First-principles data

## WS2 [P-6m2]
r2SCAN+D4 results
formation energy: -0.9 eV/atom
experimental value: WS2 (P63/mmc): formation enthalpy = -62 kcal/mol, or -0.896 eV/atom (298 K)

## CsAlF4 [I4_1/a]
DFT-r2SCAN results
electronic permittivity by r2SCAN: 1.88

## Ca2ScS3 [P-3m1]
DFT-r2SCAN results
formation energy: -2.3 eV/atom

## Ti3Be2C2N2 [R-3m]
DFT-r2SCAN results
volume: 9 Å³/atom

## Ba2Sc2O5 [Pbam]
DFT-r2SCAN results
electronic permittivity: 4.10
lowest optical vibration at Γ: 72 cm⁻¹
highest vibration at Γ, with the longitudinal shift: 731 cm⁻¹

## Hg3PoF6 [R-3]
optB86b-vdW results
density: 7.97 g/cm³

## KAg2SbS4 [I-42m]
r2SCAN+rVV10 results
density: 4.26 g/cm³
energy above competing phases: 8 meV/atom
cohesive energy: 3.27 eV/atom

## Pt2CdGa [P4/mmm]
DFT-r2SCAN results
width of the hyperbolic range of photon energy: 0.00 eV
chroma C*: 3
lightness L*: 76
redness a*: 2
yellowness b*: 3
least plasma energy over polarisations: 5.90 eV